Formula; Method; Remark; log10 of the upper limit to the high-pressure-limit rate constant (s⁻¹) at 200 °C; log10 of the upper limit to the high-pressure-limit rate constant (s⁻¹) at 300 °C; log10 of the upper limit to the high-pressure-limit rate constant (s⁻¹) at 400 °C
the gas-phase reaction IrCl(CO)2 → Ir(CO)2 + Cl; a collision-limit estimate on ωB97M-V//PBE0-D3(BJ); "not checked against measurements; spin-orbit coupling is treated only roughly"; -24.3; -17.2; -12.3
the gas-phase reaction Sb(NH2)3 → Sb(NH2)2 + NH2; a collision-limit estimate on r2SCAN-D4//PBE0-D3(BJ); not checked against measurements; -11.4; -6.2; -2.6
gas-phase reaction Si(NH2)4 → Si(NH2)3 + NH2; a collision-limit estimate on ωB97M-V//PBE0-D3(BJ); not checked against measurements; -33.3; -24.1; -17.6
gas-phase reaction SbH2(iBu) → SbH2 + iBu; a collision-limit estimate on r2SCAN-D4//PBE0-D3(BJ); not checked against measurements; -3.7; 0.2; 3.0
the gas-phase reaction BiH3 → BiH2 + H; a collision-limit estimate on ωB97M-V//PBE0-D3(BJ); not checked against measurements; -10.1; -5.5; -2.2
the gas-phase reaction LaCl3(AsH3) → LaCl3 + AsH3; a collision-limit estimate on ωB97M-V//PBE0-D3(BJ); not checked against measurements; 11.1; 12.1; 12.9
gas-phase reaction GeCp2 → GeCp + Cp; a collision-limit estimate on CCSD(T)//PBE0-D3(BJ); not checked against measurements; -10.8; -5.5; -1.7
gas-phase reaction Hf(NEtMe)4 → Hf(NEtMe)3 + NEtMe; a collision-limit estimate on ωB97M-V//PBE0-D3(BJ); not checked against measurements; -23.3; -15.6; -10.3